First-principles data

| compound | symmetry | system | method | remark | result | experiment |
|---|---|---|---|---|---|---|
| CaIr2B2 | Fddd | - | r2SCAN+SOC | - | energy of formation -0.76 eV per atom | - |
| Pb5S2Se3 | R3m | - | PET-OMAD-S (machine-learned potential) | - | lowest optical phonon at the zone centre (negative if imaginary) -27.25 cm⁻¹ | - |
| BaWSe4 | I41/amd | -1% biaxial strain in the (001) plane | hybrid DFT (HSE06) | - | calculated smallest direct gap 1.666 eV | - |
| NaBC | P63/mmc | +3% biaxial strain in the (0001) plane, other dimensions held | r2SCANh | - | calculated band gap 2.02 eV | - |
| CaMg2Pt2 | I4/mmm | on the lattice of CaMg2Au2 | hybrid DFT (HSE06) | - | density of states within about 0.2 eV of the Fermi level 0.306 states/eV per atom | - |
| Ta2AlC | R3m | on the lattice of Ta2InC | DFT (r2SCAN) | - | lowest optical phonon at the zone centre (negative if imaginary) 118.4 cm⁻¹ | - |
| SrRu2O6 | P-31m | +1.6% biaxial strain in the (10-10) plane | PET-MAD-S 1.6 (machine-learned potential) | - | lowest optical phonon at the zone centre (negative if imaginary) 103.8 cm⁻¹ | - |
| gamma-WO3 | - | -3% uniaxial strain along [100] | r2SCAN+rVV10 | - | calculated smallest direct gap 2.682 eV | unstrained WO3 (P21/c): smallest direct gap = 3.5 eV (direct optical gap, photoelectrochemical) |
| Sn3TiS2Se3 | P3m1 | - | r2SCAN+rVV10 | - | density of states within about 0.2 eV of the Fermi level 0.339 states/eV per atom | - |
| Mo3S3Se2Te | Cm | - | vdW-DF3-opt1 | - | energy of formation -0.80 eV per atom | - |
| Ta2O3 | C2/c | - | HSE12s+SOC | - | calculated band gap 0.00 eV | - |
| wurtz-kesterite Cu2ZnSiS4 | - | - | r2SCAN+D3(BJ) | - | calculated band gap 2.23 eV | Cu2ZnSiS4 (wurtz-stannite, Pmn21): band gap = 2.97 eV (300 K, indirect) |
| CrB-type ScSi | - | - | OFR2 | - | volume 17.9 Å³ per atom | - |
| Sr2AgAuO4 | C2/m | - | MS0 | - | hole mass (harmonic mean over directions) 0.791 m_e | - |
| In2Se5 | I4/m | - | DFT (r2SCAN) | - | bulk modulus 23 GPa | - |
| Ba2Sn3O8 | C2/m | +1.5% biaxial strain in the (001) plane, other dimensions held | SevenNet-l3i5 (machine-learned potential) | without LO-TO splitting | top optical phonon 566 cm⁻¹ | - |
| ZnTe | - | at 6 GPa | WC | - | calculated smallest direct gap 1.718 eV | ZnTe (F-43m) at ambient pressure: band gap = 2.26 eV (bulk) |
| Ti3S2Se4 | P3m1 | - | r2SCAN+D3(BJ) | - | lowest optical phonon at the zone centre (negative if imaginary) 26.35 cm⁻¹ | - |
| Re2Al | I4/mmm | - | MS0 | - | density of states within about 0.2 eV of the Fermi level 0.442 states/eV per atom; Drude plasma energy (mean over directions) 4.902 eV; Drude plasma energy (in the basal plane) 5.127 eV; Drude plasma energy (along c) 4.419 eV; resistivity times mean free path, ρλ (mean over directions) 11.86 10⁻¹⁶ Ω m²; resistivity times mean free path, ρλ (in the basal plane) 11.22 10⁻¹⁶ Ω m² | - |
| ScZr4 | I4/m | - | DFT (r2SCAN) | - | volume 23.4 Å³ per atom | - |
| WF5 | C2/c | - | DFT (r2SCAN) | - | density of states within about 0.4 eV of the Fermi level 0.547 states/eV per atom | - |
| Au2MgSiO4 | C2/m | - | DFT (r2SCAN) | - | mean electron mass 0.34 electron masses | - |
| Nb5W | C2/m | - | PET-MAD-S 1.6 (machine-learned potential) | - | volume 17.8 Å³ per atom | - |
| BeAg2GeTe3Se | P1 | +3% biaxial strain in the (001) plane, other dimensions held | hybrid DFT (HSE06) | without LO-TO splitting | top optical phonon 430 cm⁻¹ | - |